First-principles data

## Sn3Ge in P-4m2
DFT (r2SCAN) results
D_calc: 5.55 g/cm3
ΔE vs. competing phases: 40 meV atom⁻¹
energy of cohesion: 3.38 eV/atom
density of states at the Fermi level: 0.04 per eV per atom

## Ag2Mg2Li in #139
DFT (r2SCAN) results
incompressibility: 52 GPa

## NiBi2O6 in #136, ion: O, by: vacancy, directions: 1
a search for hops corrected in HSE06 (with a learned potential, which alone relaxed some or all structures) results
remark: here with no correction for the supercell's size
E_m(V_O) along the lowest-barrier path (HSE06): 0.91 eV

## MoHfC2 in #160, O interstitial defect
DFT (r2SCAN) results
binding energy for single-O insertion: 0.35 eV
volume change on inserting one O atom: 10.0 Å3
Δμ_tot of the cell upon incorporation of a single O atom: 0.00 μ_B

## YZr5N4 in C2/m
r2SCANh results
V/N: 15.1 Å³/atom

## ε-SnCu3 in #59, B interstitial defect
DFT (r2SCAN) results
binding energy for single-B insertion: -2.07 eV
volume change on inserting one B atom: 14.1 Å3
Δμ_tot of the cell upon incorporation of a single B atom: 0.00 μ_B

## D019 Co3Pt in P63/mmc
DFT (r2SCAN) results
crystal elongation from the Wulff construction: 1.02
degree of flatness of the equilibrium particle shape: 1
Wulff area ratio A_{hkl}/A_total for the dominant form: 40 %
mean surface energy of the equilibrium morphology: 2.23 J m⁻²
formation energy E_f of 5 nm NPs: 0.093 eV/atom
equilibrium crystal shape (ECS) sphericity Ψ: 0.95

## Ga2Ir3La in #191
DFT (r2SCAN) results
shear modulus of elasticity: 91 GPa
E: 234 GPa

## Ti12CdPb7O32 in #8
HSE06+D3 results
V/N: 13.1 Å³/atom

## Ti47MnIn16 in Cm
DFT (r2SCAN) results
remark: the magnetic order is undecided
magnetization M: 0.03 Bohr magnetons per atom

## PdMg7Cu16Ge8Te32 in #121
r2SCAN+rVV10 results
enthalpy of formation: -0.28 eV/atom

## Sr8Fe8O23 in I4/mmm
DFT (r2SCAN) results
remark: the magnetic order is undecided
site magnetic moment (max.): 3.70 μ_B
μ_0M_s: 0.41 T
abs((N_↑ − N_↓)/(N_↑ + N_↓)) at E_F: 74 %
magnetic energy difference ΔE = E_other − E_FM (lowest-energy other order): -48 meV per magnetic atom